First-principles data

compound, space group, system, method, N(E) within ~0.4 eV of E_F [states/eV per atom]
hcp ruthenium, "P63/mmc, hexagonal", -, PBEsol, 0.805
tetragonal CaRhGeN, "P4/nmm, tetragonal", -, HLE17, 0.237
cubic PdAu, "Fd-3m, cubic", 2 + 2 superlattice, TPSS, 0.705
cubic Rh2AlGa, "Fm-3m, cubic", 1 + 1 superlattice, HSE06, 0.243